First-principles data

Ca₂RhSn₈ [No. 123]; r²SCAN; permittivity at 633 nm (ε1) -21; permittivity at 633 nm (ε2) 28
Mg₅Ag₃In [No. 193]; r²SCAN; permittivity at 633 nm (ε1) -27; permittivity at 633 nm (ε2) 17
MgTiRhIn [No. 99]; r²SCAN; permittivity at 633 nm (ε1) 6.4; permittivity at 633 nm (ε2) 20
Sc₂Hf₂N₃ [No. 12]; r²SCAN; permittivity at 633 nm (ε1) 1.5; permittivity at 633 nm (ε2) 17